Simulation summary

DFT-LDA predicts that K-doped monoclinic Hf₀.₅Zr₀.₅O₂ (P21/c) with K on 6.25% of cation sites and charge-compensating vacancies on 4.69% of O sites (fully relaxed Hf₁₅Zr₁₅K₂O₆₁ supercell, one special quasi-random structure) (remark: not checked against measurements) has an average ion-clamped dielectric constant ε∞ of 4.96. RPBE predicts that zinc telluride (#216) ([100] tensile deformation with full transverse and shear relaxation) has a true stress at 1% tensile strain of 0.37 GPa, a true stress at 2.5% tensile strain of 0.98 GPa, a true stress at 5% tensile strain of 2.03 GPa, a true stress at 7.5% tensile strain of 3.10 GPa, a true stress at 10% tensile strain of 4.20 GPa and a true stress at 12.5% tensile strain of 5.29 GPa. HSE06 hybrid DFT predicts that a V_O–S complex near the Al₂O₃/GaN(0001) interface (0.8 Å into amorphous Al₂O₃ from interface 1 (Ga face, (0001), of GaN)) (remark: one site in one model) has a total spin magnetisation in charge state 0 of 0.00 Bohr magnetons, a shortest bond length of the S atom, to Ga, charge state 0 of 2.173 Å and an IAO charge on the sulfur atom (q = 0) of -0.33 e. r2SCAN meta-GGA predicts that an In atom (bonded to 5 O; 3.99 Å from the defect) at interstitial H (charge -1; as H on metal; nearest metals In at 2.0 Å, In at 2.1 Å, In at 2.1 Å, In at 2.4 Å and In at 4.0 Å) in amorphous indium-gallium oxide (3:1 In:Ga) (remark: such values missed their lab check, which had only other elements; a learned potential made the glass; usually not the lowest form at this charge) has a ¹¹⁵In nuclear quadrupole coupling constant (C_Q) of -190 MHz and a quadrupolar asymmetry parameter ηQ of 0.83. HSE06 on r2SCAN geometries gives an O atom (bonded to 4 In; 3.90 Å from the defect) at interstitial H (charge +1; as a hydroxyl; nearest metals In at 2.5 Å, In at 2.6 Å, Ga at 2.6 Å, In at 3.0 Å and In at 3.3 Å) in amorphous indium-gallium oxide (2:1 In:Ga) (remark: such values missed their lab check; a learned potential made the glass) a C_Q (e²qQ/h) of ¹⁷O of 2.20 MHz. DD-r2SCAN gives interstitial B in C (Fd-3m) (net spin 0 μB at charge +1 and 1 μB at charge 0, in a metastable form at charge +1) (remark: such values missed their lab check) an emission FWHM at 0 K for electron capture in charge state +1 of 0.25 eV and an emission linewidth at 0 K for hole capture by the 0 charge state of 0.25 eV. TASK predicts that oxygen interstitial near the interface between monoclinic HfO₂(001) and amorphous SiO₂ (2.3 Å into the monoclinic HfO2 from interface 2, bonded to 3 Hf at charge 0, bonded to 3 Hf at charge -2) (remark: one site in one model; the defect moves or rebonds away from this site; its depth differs with its charge; the same calculation in HSE06 missed its lab check) has a defect level (0/-2) measured from the valence band edge of monoclinic HfO₂ of 1.50 eV. binary-encounter-Bethe (BEB) theory on G0W0 levels//ωB97X-D3(BJ) predicts that gaseous AsH(tBu) (name: (tert-butyl)hydridoarsenic) (remark: not checked against measurements) has a total cross section for ionization by electron impact at 10 eV of 0.311 Å², a total cross section for ionization by electron impact at 12 eV of 1.04 Å², a total cross section for ionization by electron impact at 15 eV of 2.94 Å², a total cross section for ionization by electron impact at 20 eV of 6.82 Å², a total cross section for ionization by electron impact at 30 eV of 12.2 Å² and a total cross section for ionization by electron impact at 50 eV of 16.0 Å². HSE06 hybrid DFT predicts that a Hf substitutional on La paired with a Sr substitutional on La in hexagonal lanthanum oxide (charge +1, spin 1/2, about C1 symmetry, nucleus: Sr with 6 O at 2.41 to 2.76 Å, part of the defect, 5.46 Å from the atom with the most spin) (remark: a lower, rearranged state exists) has a ⁸⁷Sr quadrupole coupling e²Qq/h of 78.7 MHz, an electric field gradient asymmetry parameter of 0.21 and a net spin within the atom's Voronoi cell of 0.000 electrons. ωB97X-D3(BJ) gives the gas-phase formation of SiI₄ and CH₃OH from SiI₃OCH₃ and HI by protonolysis a r(Si–I) for the bond formed in the first product of 2.40 Å, a first-product Mayer bond order for the newly created Si–I bond of 1.23, a Si Hirshfeld charge (first product) of 0.15 e, a new H–O bond length in the second product of 0.96 Å and a Mayer's bond order for the new hydrogen-oxygen bond in the second-listed product of 0.98. DFT (PBEsol) gives Ti₂AlC (#194) (MAX phase, shear system (101̄0)[1̄21̄0], all other stress components held at zero) a true stress in shear at 20% strain of 18.6 GPa, a true stress in shear at 21% strain of 18.5 GPa, a true stress in shear at 22.8% strain of 18.1 GPa and a true stress in shear at 24.5% strain of 17.0 GPa. ωB97M-V/C-PCM//B3LYP-D4 gives the aqueous cleavage of the Si-N bond of Si(NH2)3-NH2 (a cluster model of silicon nitride) by HF with H3PO4 (3 further explicit waters, etchant at 1 mol/L, its parts already together, associative path) (remark: this method missed its lab check; another of the molecules may react from a side branch more easily; ωB97M-V's Si-N barriers are far below those from measured etch rates) a maximum Gibbs energy rise from the reactants or any on- or off-path minimum to a later transition state at 25 °C of 41.3 kJ mol⁻¹ and a log10 of the per-bond transition state theory rate in s⁻¹ at 25 °C with 1 M preformed etchant complex of 5.6. PBEsol ΔSCF on HSE06 geometries gives a Si atom (bonded to 3 O at 1.66 to 1.69 Å and 1 Zr at 3.09 Å; 1.4 Å from the defect's centre; 0.2 Å into the amorphous SiO2 from the SiO2/Hf0.5Zr0.5O2 interface nearest the channel's lower face) at an O vacancy (charge 0; 0.9 Å into the amorphous Hf0.5Zr0.5O2 from the SiO2/Hf0.5Zr0.5O2 interface nearest the channel's lower face) in a stack of Hf0.5Zr0.5O2/SiO2 on Si(001) (remark: atoms' shifts narrowly missed their lab check; one small model of the interface; a final state kept from drawing electrons into an empty level; the frozen core made Si's shifts 12% too large in test molecules; includes this model's interface dipole) a ΔEB(Si 2p) referenced to the mean EB inside the Si without the defect of 2.09 eV, an initial-state Si 2p CLS vs. the mean line of the defect-free Si interior of 0.97 eV and a Si 2p BE shift due to core-hole screening, relative to the mean line inside the Si in the absence of the defect of 1.12 eV. r2SCAN+rVV10 gives a C atom (in C9H17N2Zr; bonded to 3 H and N; one of 4 alike) of the adsorbed product of the step O-H* + ZrCp(NMe2)3 → O-Zr(C5H5)(NMe2)2* + HNMe2 on hydroxyl-terminated alpha-Al₂O₃(0001) with 5.1 terminal and 5.1 bridging OH groups per square nanometer (adsorbate coverage of 0.73 per nm²) (remark: the product may have lower forms) a shortest C-H bond distance of 1.09 Å, a longest C–H bond length of 1.10 Å, a r(C-N) of 1.45 Å and a height along the surface normal, measured from the adsorbate-free slab's topmost heavy atom of 3.5 Å. G0W0@ωB97X-D3(BJ)//ωB97X-D3(BJ) gives gaseous MoCp(CO)(NO) (name: carbonyl(cyclopentadienyl)(nitrosyl)molybdenum) (remark: not checked against measurements) a vertical ionization energy from occupied level 1 (counted from the HOMO, degenerate levels as one) of 7.2 eV, a vertical ionization energy from occupied level 2 (counted from the HOMO, degenerate levels as one) of 8.0 eV, a vertical ionization energy from occupied level 3 (counted from the HOMO, degenerate levels as one) of 8.2 eV, a vertical ionization energy from occupied level 4 (counted from the HOMO, degenerate levels as one) of 9.8 eV, a vertical ionization energy from occupied level 5 (counted from the HOMO, degenerate levels as one) of 10.0 eV and a vertical ionization energy from occupied level 6 (counted from the HOMO, degenerate levels as one) of 13.5 eV. DFT (PBEsol) predicts that the band of the antisymmetric Hf-O stretch of O bonded to three Hf and Mo (mixed with the Hf-O stretch of O bonded to Hf and Mo; Mo-O stretch of O bonded to three Hf and Mo; one mode per cell) at the reacting site after the step O-H* + MoO2Cl2 → O-MoO2Cl* + HCl on HfO₂(1̄11) (monoclinic, hydroxylated, terminal OH 2.3/nm², bridging OH 2.3/nm²) (in-plane cell area of 1.3 nm²) (remark: the product may have lower forms) has a mean bond length ⟨r⟩ of the stretching bonds of 2.169 Å. r2SCAN ΔSCF on r2SCAN+rVV10 geometries predicts that a surface Ni atom (bonded to 9 Ni, and to C of the adsorbate; 0.1 Å above the adsorbate-free surface's top heavy atom; one of 6 alike) beside reacted Mo(CO)6 (split into C5MoO5 (on Ni) and CO (on Ni)) on Ni(111) (clean surface) (adsorbate coverage of 1.20 per nm²) (remark: its lab check passed, but had no case like this; its calibration, in a metal, may not carry over; other products may be lower; about the mean of a spin-split line) has an EB(Ni 2p3/2) (EF = 0, calibrated to one experimental line) of 852.21 eV. HSE06 hybrid DFT predicts that an Au substitutional on Al in Al₇BN₈ (#8) (alloy with ordered site occupancy, 4b crystallographic site with 4 adjacent nitrogen atoms, 1.90 Å away on average) (remark: a charge may not be stable) has a zero-phonon line for electron capture in charge state -1 of 2.67 eV, a lattice reorganization energy λ (e⁻ capture, initial q = -1) of 0.78 eV, a mean phonon energy of the q → q − 1 electron-capture transition with q = -1 of 76 meV, a lower limit of the Huang-Rhys parameter for electron capture at q = -1 of 10.2, a classical activation energy for non-radiative electron capture by a centre of charge -1 of 1.15 eV and a luminescence band maximum for radiative capture of an electron by the defect with charge -1 of 1.89 eV. DFT (PBEsol) gives the band of the antisymmetric C-H stretch of CH3 bonded to Al and Rh (2 modes per cell) at the reacting site before the step Cl* + AlMe2* → AlMe2Cl (earlier: AlMe2Cl monomer dissociates at its bond to Cl) on Rh(111) (clean) (in-plane cell area of 1.0 nm²) (remark: not checked against measurements) an integrated IR absorption intensity per cell, polarised along the surface normal of 2.0 km/mol. LAK on r2SCAN geometries gives an O atom (bonded to 2 Ga and 2 Zn; 3.38 Å from the defect) at an O vacancy holding two H (charge +2; as one H on metal and a hydroxyl; the missing O was bonded to 2 Ga and 1 Zn; nearest metals Ga at 1.7 Å, Zn at 2.1 Å, Ga at 2.9 Å, Ga at 3.1 Å and Zn at 3.3 Å) in amorphous In-Ga-Zn oxide (In:Ga:Zn = 1:2:1) (remark: such values missed their lab check; a learned potential made the glass; includes a lasting rearrangement of the glass) a C_Q (e²qQ/h) of ¹⁷O of 2.07 MHz. DFT (PBEsol) gives the band of the rock of CH3 bonded to Sn (the higher in wavenumber of 2 such; 2 modes per cell) at the reacting site after the step O-SnMe3* + H2O → O-SnMe2(OH)* + CH4 (earlier: SnMe4 binds at O-H and loses Me as CH4) on amorphous InGaZnO4 with 6.9 OH per nm² (1.2 nm² cell) (remark: not checked against measurements; one small patch, and a learned potential made the glass; another conformer than in r2SCAN+rVV10; the product may have lower forms; rough, from few k-points) a per-cell infrared absorption intensity summed over x and y in the surface plane of 60 km/mol. DFT (PBEsol) predicts that the band of the bend of GeH bonded to B and two Ge (mixed with the Ge-B stretch of BH2 bonded to two Ge; skeletal bend at GeH bonded to B and two Ge; the lower in wavenumber of 2 such; one mode per cell) at the reacting site after the step BH3(g) → BH2* + H* (at the two atoms of one dimer (bare Ge and bare Ge)) on clean, 2×1-reconstructed (001) face of germanium (in-plane cell area of 2.6 nm²) (remark: not checked against measurements; other bonds also changed, which the equation doesn't show; the product may have lower forms; rough, from few k-points) has a per-cell infrared absorption intensity summed over x and y in the surface plane of 24 km/mol. transition-state theory on RPBE with PBEsol's prefactor predicts that a single Co adatom on the Ta(110) surface whose outermost layer is one-quarter Cr (remark: not checked against measurements; functionals disagree on its spin; the added element's arrangement is assumed; the prefactor is assumed, and may be tenfold off) has an exchange rate per path with a surface atom at 25 °C of 0.075 s⁻¹, an exchange rate per path with a surface atom at 100 °C of 40 s⁻¹, an exchange rate per path with a surface atom at 250 °C of 50000 s⁻¹ and an exchange rate per path with a surface atom at 400 °C of 2.7e+06 s⁻¹. r2SCAN with a full core hole gives an O atom (of a hydroxyl; neighbours Ga at 1.83 Å (which has 4 O), Zn at 2.00 Å (4 O); H at 1.035 Å; 1.04 Å from the defect) at interstitial H (charge +1; as a hydroxyl; nearest metals Ga at 2.3 Å, Zn at 2.3 Å, Ga at 2.4 Å, Ga at 2.6 Å and Zn at 2.8 Å) in amorphous gallium-zinc oxide (1:1 Ga:Zn) (broadened by 1 eV, energy scale aligned to the experimental peak of ZnO) (remark: such values missed their lab check; a learned potential made the glass) an onset energy of the oxygen K-edge NEXAFS spectrum at the 0.25 Mb level of 533.53 eV, an E_centroid (O K-edge XAS, 528–548 eV) of 539.70 eV, an O K-edge XANES peak energy (peak 1 of 2) of 537.2 eV and an energy of the 2nd of 2 maxima in the oxygen K-edge X-ray absorption spectrum of 540.3 eV. ωB97M-V//ωB97X-D3(BJ) gives the gas-phase dissociation Cr(CO)5(OH2)⁺ → Cr(CO)5⁺ + H2O (remark: not checked against measurements; far from the other functionals; the double hybrid and the other functionals disagree; a ground state's spin is unsure) a D(0 K) of 1.37 eV. TASK gives O-deficient site (V_O) with added H close to the a-ZrO₂/a-SiO₂ interface (1.2 Å into the a-ZrO₂ from interface 1) (remark: one site in one model; a metastable level in HSE06; the passivant doesn't stay bonded at the defect; includes a wider rearrangement of the stack; the same calculation in HSE06 missed its lab check) a defect level (+2/+1) above EV of a-ZrO₂ of 2.06 eV. r2SCAN meta-GGA gives indium nitride (#186) (WZ, [0001] tension, other σij = 0) an interatomic distance of the most elongated In-N neighbor pair at 0% strain in tension of 2.171 Å, an interatomic distance of the most elongated In-N neighbor pair at 1% strain in tension of 2.177 Å, an interatomic distance of the most elongated In-N neighbor pair at 2.5% strain in tension of 2.188 Å, an interatomic distance of the most elongated In-N neighbor pair at 5% strain in tension of 2.213 Å, an interatomic distance of the most elongated In-N neighbor pair at 7.5% strain in tension of 2.245 Å and an interatomic distance of the most elongated In-N neighbor pair at 10% strain in tension of 2.286 Å. LC-ωPBE-D3(BJ)/SMD//B3LYP-D4 with no outer waters and a literature proton hydration energy predicts that the aqueous deprotonation step [TaO(H₃SiO₄)(OH)₃(H₂O)]⁻ → [TaO(H₂SiO₄)(OH)₃(H₂O)]²⁻ + H⁺ (ligand, in any protonation state: silicate) (remark: the same calculation in ωB97M-V/SMD missed its lab check; the method's mean absolute error on like measurements is 4.1 log units) has a negative base-10 logarithm of the acid dissociation constant at 25 °C of 15.0. HSE06 on r2SCAN geometries gives an O atom (bonded to 4 Ga; to 3 Ga without the defect; 2.51 Å from the defect) at interstitial H (charge -1; as H on metal; nearest metals Ga at 1.6 Å, Ga at 1.8 Å, Ga at 3.3 Å, Ga at 3.3 Å and Ga at 3.4 Å) in non-crystalline Ga₂O₃ (remark: such values missed their lab check; a learned potential made the glass; usually not the lowest form at this charge) a C_Q (e²qQ/h) of ¹⁷O of 2.86 MHz. RPBE at r2SCAN's lattice gives a S substitutional on N paired with an interstitial H atom in boron nitride (#216) (q = 0, C3v) a bond length r(H–B) in the defect centre of 1.154 Å. r2SCAN ΔSCF on r2SCAN+rVV10 geometries predicts that a C atom (in C4H12NSi; bonded to 3 H and Si; one of 2 alike) of reacted SiMe3(NMe2) (split into C4H12NSi (on Ir and O) and CH3 (on O)) on Ir(111), with a quarter layer of O in fcc hollows (2×2) (coverage 0.98 per nm²) (remark: not checked against measurements; other products may be lower; the hole is probably overscreened in this small cell) has a core-level C 1s binding-energy shift (relative to C bonded to 3 H and Si in gaseous SiMe3(NMe2), after adding the adsorbate-free surface's work function) of 0.22 eV. HSE06 hybrid DFT gives interstitial H near the interface of amorphous Al2O3 on ZnO(11-20) (2.7 Å into the amorphous Al2O3 from interface 1, bonded to 1 O at charge +1, bonded to 2 Al at charge -1, Fermi level at the VBM of ZnO, against H2 molecules) (remark: one site in one model; not checked against measurements) a defect formation energy E_f for q = -1 of 3.76 eV.